{"compound": "orthorhombic Mg2Ag3In", "space_group": "Cmmm, orthorhombic", "system": "Ga dopant on an In site (Ga_In), 25% Ga", "method": "DFT (r2SCAN)", "average DOS within approximately ±0.4 eV of the Fermi level [states/eV per atom]": 0.244}
{"compound": "(010)-oriented monoclinic MgCuInTe3 surface", "space_group": "Cm, monoclinic", "system": "4.4 Å film", "method": "MS0", "remark": "doubtful: it includes the strain energy of another functional's geometry", "surface formation energy [J/m^2]": 0.3}
{"compound": "(110)-oriented tetragonal MgInSnBi surface", "space_group": "P4mm, tetragonal", "system": "7.3 Å film", "method": "DFT (LDA)", "vacuum work function [eV]": 4.4}
{"compound": "(11-20)-oriented NiAs-type titanium monoselenide surface", "space_group": "P6_3/mmc, hexagonal", "system": "10.1 Å film", "method": "hybrid DFT (HSE06)", "vacuum work function [eV]": 3.7}
{"compound": "Ta8Pd", "system": "(100) film, about 10 Å thick, with Nb for the outermost Ta", "method": "DFT (r2SCAN)", "vacuum work function [eV]": 3.6}
{"compound": "monoclinic ZrTeSe", "space_group": "Cm, monoclinic", "method": "hybrid DFT (HSE06)", "enthalpy of formation [eV per atom]": -1.2}
{"compound": "(10-11)-oriented hexagonal HfCu2 surface", "space_group": "P6/mmm, hexagonal", "system": "15.6 Å film", "method": "r2SCAN+SOC", "remark": "doubtful: it includes the strain energy of another functional's geometry", "surface formation energy [J/m^2]": 1.8}
{"compound": "rhombohedral PtAl4Si", "space_group": "R-3m, rhombohedral", "method": "hybrid DFT (HSE06)", "average DOS within approximately ±0.4 eV of the Fermi level [states/eV per atom]": 0.285}
{"compound": "orthorhombic Ag3GeS4", "space_group": "Pmn2_1, orthorhombic", "method": "DFT (LDA)", "average DOS within approximately ±0.4 eV of the Fermi level [states/eV per atom]": 0.593}
{"compound": "(010)-oriented orthorhombic TiCoP surface", "space_group": "Pnma, orthorhombic", "system": "5.3 Å film", "method": "DFT (r2SCAN)", "surface formation energy [J/m^2]": 2.8}
{"compound": "rhombohedral BaLa2Co", "space_group": "R-3m, rhombohedral", "method": "PET-OMat-S (machine-learned potential)", "mean atomic volume [A^3/atom]": 38}
{"compound": "rhombohedral ordered AlP0.5Sb0.5", "space_group": "R3m, rhombohedral", "system": "neutral Al-on-Sb antisite (Al_Sb) (site 1 of 2), 72-atom cell", "method": "DFT (LDA)", "remark": "doubtful", "total magnetic moment per cell [μ_B]": 0.500, "largest atomic spin magnetic moment [μ_B]": 0.139}
{"compound": "orthorhombic scandium(III) telluride (Sc2Te3)", "space_group": "Fddd, orthorhombic", "system": "(001) face, 6.1 Å film", "method": "hybrid DFT (HSE06)", "calculated Eg^dir [eV]": 1.436}
{"compound": "tetragonal La2SnPbO2", "space_group": "P4mm, tetragonal", "method": "DFT (r2SCAN)", "remark": "doubtful", "average DOS within approximately ±0.4 eV of the Fermi level [states/eV per atom]": 0.239}
{"compound": "orthorhombic Cd2HgZnS4", "space_group": "Pmm2, orthorhombic", "system": "neutral Cd vacancy (V_Cd), 32-atom cell", "method": "DFT (r2SCAN)", "mean radial displacement of the defect's first coordination shell (positive outward) [Å]": -0.146, "greatest distance moved by any host atom [Å]": 0.207}
{"compound": "Sc2Bi2Sb2Te9", "system": "neutral Sb-on-Sc antisite (Sb_Sc) (site 1 of 2) in a sheet, 30-atom cell", "method": "DFT (r2SCAN)", "geometric thickness (center to center of the outermost atoms) [Å]": 7.610, "mean radial displacement of the defect's first coordination shell (positive outward) [Å]": 0.116, "greatest distance moved by any host atom [Å]": 0.175}
{"compound": "(001)-oriented orthorhombic Ti2TaSi6 surface", "space_group": "C222, orthorhombic", "system": "19.6 Å film", "method": "DFT (r2SCAN)", "vacuum work function [eV]": 3.8}
{"compound": "A15 V3Co", "system": "Hf dopant on a vanadium site (Hf_V), 1 in 24", "method": "DFT (r2SCAN)", "substitution energy [eV]": 0.9}
{"compound": "orthorhombic samarium scandate (SmScO3)", "space_group": "Pnma, orthorhombic", "system": "(100) face, 5.7 Å film", "method": "DFT-PBEsol", "largest atomic spin magnetic moment [μ_B]": 4.949}
{"compound": "monoclinic ScBi2AlO6", "space_group": "P2_1/c, monoclinic", "system": "Pb dopant on a Bi site (Pb_Bi), 1 in 8", "method": "hybrid DFT (HSE06)", "calculated widest band gap in the vicinity of the Fermi level [eV]": 2.574, "calculated ε(lowest unoccupied) − ε(highest occupied) [eV]": 0.931, "total magnetic moment per cell [μ_B]": 1, "largest atomic spin magnetic moment [μ_B]": 0.187}
{"compound": "tetragonal YPd5Si", "space_group": "P4/mmm, tetragonal", "system": "Ni dopant on a Pd site (Ni_Pd) (12-fold site), 1 in 20", "method": "DFT-PBEsol", "average DOS within approximately ±0.4 eV of the Fermi level [states/eV per atom]": 0.198}
{"compound": "orthorhombic Ca3NbN3", "space_group": "Cmcm, orthorhombic", "system": "neutral Ca vacancy (V_Ca) (4-fold site), 28-atom cell", "method": "hybrid DFT (HSE06)", "remark": "doubtful: the moment doesn't fit the electron count, so bands are partly filled on this k-mesh", "calculated widest band gap in the vicinity of the Fermi level [eV]": 0.257}
{"compound": "cubic GdTi15C16", "space_group": "Im-3m, cubic", "method": "DFT-PBEsol", "lattice parameter a [Å]": 8.683}
{"compound": "trigonal YIr2O6", "space_group": "P-31m, trigonal", "method": "DFT-PBEsol", "remark": "not the ground state; without LO-TO splitting", "highest optical phonon frequency at Γ [cm⁻¹]": 669}
{"compound": "(100)-oriented tetragonal CaMnRhP2 surface", "space_group": "I-4m2, tetragonal", "system": "5.9 Å film", "method": "hybrid DFT (HSE06)", "net magnetization [μB/atom]": 0.8}
{"compound": "monoclinic Cu2HgSiSe2Te2", "space_group": "C2, monoclinic", "system": "S dopant on a Te site (S_Te), 1 in 8", "method": "rVV10", "calculated ε(lowest unoccupied) − ε(highest occupied) [eV]": 0.097}
{"compound": "(001)-oriented monoclinic Au4Cu2Zn3 surface", "space_group": "C2/m, monoclinic", "system": "5.9 Å film", "method": "DFT-PBEsol", "surface formation energy [J/m^2]": 1.0}
{"compound": "A15 Mo3Ge", "system": "Ni dopant on a Ge site (Ni_Ge), 1 in 8", "method": "DFT-PBEsol", "substitution energy [eV]": 0.5}
{"compound": "cubic MnCo2Sn", "space_group": "Fm-3m, cubic", "system": "Ga dopant on a Sn site (Ga_Sn), 25% Ga", "method": "DFT (r2SCAN)", "average DOS within approximately ±0.4 eV of the Fermi level [states/eV per atom]": 0.646, "degree of spin polarisation around EF [%]": -4.86, "total magnetic moment per cell [μ_B]": 20.22, "largest atomic spin magnetic moment [μ_B]": 3.561}
{"compound": "monoclinic Ga2Al5P5As2", "space_group": "Cm, monoclinic", "method": "LAK", "calculated widest band gap in the vicinity of the Fermi level [eV]": 2.053, "calculated ε(lowest unoccupied) − ε(highest occupied) [eV]": 2.053}
{"compound": "monoclinic Cd2Hg3Se3Te2", "space_group": "Cm, monoclinic", "system": "Br dopant on a Se site (Br_Se) (site 3 of 3), 1 in 9", "method": "DFT (r2SCAN)", "calculated ε(lowest unoccupied) − ε(highest occupied) [eV]": 0.000}
{"compound": "(010)-oriented orthorhombic Rb2TlBr3 surface", "space_group": "Immm, orthorhombic", "system": "10.1 Å film", "method": "TM", "ionisation energy [eV]": 5.5}